Computed values

HgAg2GeSeS3 (Cm) was studied in r2SCAN+rVV10, where its bulk modulus equals 49 GPa.